Simulation summary

NiCu8Al3 (C2) was studied in r²SCAN, where its DOS near EF (about ±0.4 eV) equals 0.339 states/eV per atom. The (101) surface of Zn2SiO4 (I-42m) (12.1 Å film) was studied in BEEF-vdW, where its computed bandgap energy equals 2.7 eV. Experimentally, bulk Zn2SiO4 (willemite, R-3) has a band gap of 5.4 eV. a (110)-oriented CsCl-type LuCd surface (7.7 Å film) was studied in r2SCAN+SOC, where its work function equals 4.0 eV. a (010)-oriented Na2HgF4 surface (No. 12) (5.1 Å film) was studied in r²SCAN, where its average nearest-neighbor distance equals 2.121 angstrom, its vertical distance between the film's topmost and bottommost nuclei equals 3.735 angstrom and its separation of the closest pair of atoms equals 2.026 angstrom. FeCoPt2Ni3 (No. 10) was studied in HSE06, where its computed bandgap energy equals 0.0 eV. Within optB88-vdW, a tin atom occupying a bismuth lattice site in Y4Bi3 (No. 220) (1 in 12) is found to have a DOS near EF (about ±0.4 eV) of 0.922 states/eV per atom. monazite-type calcium sulfate (No. 14) was studied in revTPSS (remark: doubtful: it includes the strain energy of another functional's geometry), where its formation enthalpy equals -2.2 eV atom⁻¹. As measured, CaSO4 (insoluble anhydrite, Cmcm) has a formation enthalpy of -1434.1 kJ/mol (298.15 K). InGaAs2 (P-4m2) was studied in HSE06, where its computed min. direct gap equals 0.639 eV. Experiment gives Ga0.5In0.5As (alloy, F-43m) a band gap of 0.75 eV. a (010)-oriented TaNbNi2Al4 surface (No. 8) (9.4 Å film) was studied in HSE06, where its DOS near EF (about ±0.2 eV) equals 0.495 states/eV per atom. Within r²SCAN, a vanadium atom occupying a hafnium lattice site (next to 6 C) in Hf4NbC4N (No. 166) (1 in 16) is found to have a DOS near EF (about ±0.4 eV) of 0.250 states/eV per atom. Within MS-B86bl, an isolated sheet of Sn2SSe3 (No. 166) (2 layers) is found to have an E_vac − E_VBM of 6.1 eV. Within LDA, a film with its surfaces parallel to the (110) planes of ZrO2 (zirconia) (about 7 Å thick, with Se for the outermost O) is found to have a conduction band minimum below the vacuum level of 4.8 eV. Within r2SCAN+rVV10, the (100) surface of Fe3Pt4Ni2 (C2/m) (3.9 Å film) is found to have a work function of 4.3 eV. A tantalum atom occupying a niobium lattice site in Hf2NbSb (No. 123) (25% Ta) was studied in r2SCAN+SOC, where its DOS near EF (about ±0.4 eV) equals 0.625 states/eV per atom. a (10-10)-oriented Ba2PdSn6 surface (No. 164) (11.9 Å film) was studied in r2SCAN+SOC (remark: doubtful), where its DOS near EF (about ±0.2 eV) equals 0.301 states/eV per atom. A neutral Sn-on-Al antisite (4-fold site) in BaAl2Sn2 (P4/nmm) (30-atom cell) was studied in r2SCAN+SOC, where its DOS near EF (about ±0.4 eV) equals 0.337 states/eV per atom. Within r²SCAN, a neutral tungsten-on-tantalum antisite (next to 7 Ta and 1 W) in Ta5W2 (No. 166) (28-atom cell) is found to have a DOS near EF (about ±0.4 eV) of 0.857 states/eV per atom. A neutral lanthanum vacancy (site 1 of 2) in La8Sb5Te (No. 82) (28-atom cell) was studied in r²SCAN, where its DOS near EF (about ±0.4 eV) equals 0.879 states/eV per atom. A lead substitutional in fcc rhodium (1 in 27) was studied in vdW-DF3-opt2 (remark: doubtful: it includes the strain energy of another functional's geometry), where its energy of substitution equals 1.0 eV. Within r²SCAN, a tellurium atom occupying a selenium lattice site (site 2 of 3) in a sheet of PtSSe (1 in 9) is found to have a lattice constant a of 3.628 angstrom, a unit-cell parameter b of 18.85 angstrom, a thickness d from the bottommost to the topmost atom of 3.065 angstrom, an average distance from the impurity site to the 3 nearest atoms of 2.640 angstrom and a per-atom area change ΔA/A0 of 0.724 %. A neutral Mg-on-Sb antisite in Mg7Sb (P-6m2) (48-atom cell, Mg-rich) was studied in LDA (remark: doubtful: it includes the strain energy of another functional's geometry), where its E_form equals 0.1 eV. Mn6Co6WGe5 (No. 189) (middle pair) was studied in HISS, where its DOS near EF (about ±0.4 eV) equals 0.291 states/eV per atom, its near-EF spin polarization equals -33.15 % and its largest single-site spin moment (m_max) equals 3.919 μ_B. Within PBEsol, the (11-20) surface of CrTi2MoN4 (P3m1) (7.0 Å film) is found to have a specific surface energy of 2.5 J m-2. Within HSE06, a cesium atom occupying a rubidium lattice site in Rb2SeF4Br2 (No. 139) (1 in 8) is found to have a computed maximum gap around the Fermi energy of 2.823 eV and a computed occupied-unoccupied gap of 2.823 eV.